DFT results

At the harmonic transition-state theory on rev-vdW-DF2 level, the reaction N2H4* → 2 NH2* on Ru(0001) precovered with 1.3 (EtCp) per nm² (periodic surface cell of 1.59 square nanometres) (remark: this method missed its lab check on clean surfaces' barriers; any barrier to entering the layer is left out) shows a log10(sr) at 300 °C, with sr the reactive sticking coefficient without blocking by the layer of 0.0.
According to harmonic transition-state theory on optB88-vdW//rev-vdW-DF2, NH₃* → NH₂* + H* on Mo(321) precovered with 9.0 C/nm² (periodic surface cell of 1.11 square nanometres) (remark: the same calculation in rev-vdW-DF2 missed its lab check on clean surfaces' barriers; the surface itself rearranges; the search may have missed a lower arrangement of the layer; may include a further rebuilding of the surface; any barrier to entering the layer is left out) has a log10(sr) at 300 °C, with sr the reactive sticking coefficient without blocking by the layer of -0.1.
According to harmonic transition-state theory on r²SCAN+rVV10//rev-vdW-DF2, the reaction HF* → F* + H* on Al-terminated θ-CuAl2(001) precovered with 10.9 F per nm² (periodic surface cell of 1.46 square nanometres) (remark: the same calculation in rev-vdW-DF2 missed its lab check on clean surfaces' barriers; the layer has a lower arrangement that the search missed; the barrier may be too high, as the path starts above the reactants' lowest state; the surface itself rearranges; counts from the reactant's rearranged layer; the top may be too high, as its layer is in a higher form than the reactant's; the search may have missed a lower arrangement of the layer; may include a further rebuilding of the surface; any barrier to entering the layer is left out; the saddle is mainly another motion than the bond's breaking) has a log10(sr) at 300 °C, with sr the reactive sticking coefficient without blocking by the layer of -3.0.
At the harmonic transition-state theory on rev-vdW-DF2 level, the surface reaction CH₃CH(CH₃)OH_ads → CH₃CH(CH₂)OH_ads + H_ads on Rh(111) with 3.0 × 10¹⁴ cm⁻² of preadsorbed PF₃ (periodic surface cell of 1.01 square nanometres) (remark: this method missed its lab check on clean surfaces' barriers; any barrier to entering the layer is left out; may be too fast, as any rise to the separated fragments isn't counted) shows a log10(sr) at 300 °C, with sr the reactive sticking coefficient without blocking by the layer of -2.1.
According to harmonic transition-state theory on r²SCAN+rVV10//rev-vdW-DF2, the reaction AlH3(N(CH3)3)* → AlH3* + N(CH3)3* on Ir(111) precovered with 11.6 F per nm² (periodic surface cell of 1.03 square nanometres) (remark: the same calculation in rev-vdW-DF2 missed its lab check on clean surfaces' barriers; only an estimate, as no saddle converged; may be too fast, as any rise to the separated fragments isn't counted) has a log10(sr) at 300 °C, with sr the reactive sticking coefficient without blocking by the layer of 0.0.
At the harmonic transition-state theory on optB88-vdW//rev-vdW-DF2 level, the reaction HCl* → Cl* + H* on Si-terminated tetragonal MoSi2(112) precovered with 14.5 O per nm² (1.24 nm² cell) (remark: the same calculation in rev-vdW-DF2 missed its lab check on clean surfaces' barriers; the layer has a lower arrangement that the search missed; the surface itself rearranges; the layer rearranges into a higher form than its reference, and a lower one may exist; may include a further rebuilding of the surface) shows a log10(sr) at 300 °C, with sr the reactive sticking coefficient without blocking by the layer of -3.7.
At the harmonic transition-state theory on optB88-vdW//rev-vdW-DF2 level, Br loss from SiH₃Br* to give SiH₃* and Br* on the Si-terminated (111) facet of C54-type TiSi₂ already carrying 17.6 Si adatoms per nm² (periodic surface cell of 1.36 square nanometres) (remark: the same calculation in rev-vdW-DF2 missed its lab check on clean surfaces' barriers; the layer has a lower arrangement that the search missed; the surface itself rearranges; counts from the reactant's rearranged layer; the search may have missed a lower arrangement of the layer) shows a log10 γ at 300 °C, γ = reaction probability per gas-surface collision of -1.5.
According to harmonic transition-state theory on RPBE//rev-vdW-DF2, the reaction HCl* → Cl* + H* on Ni/Si-terminated NiSi(111) precovered with 3.5 Cl per nm² (periodic surface cell of 1.16 square nanometres) has a log10(sr) at 300 °C, with sr the reactive sticking coefficient without blocking by the layer of -7.3.
According to harmonic transition-state theory on rev-vdW-DF2, the reaction Ni(CO)4* → Ni(CO)3* + CO* on Al/Ni-terminated NiAl(110) precovered with 4.3 CO per nm² (0.94 nm² cell) (remark: this method missed its lab check on clean surfaces' barriers; any barrier to entering the layer is left out; may be too fast, as any rise to the separated fragments isn't counted) has a log10(sr) at 300 °C, with sr the reactive sticking coefficient without blocking by the layer of -2.3.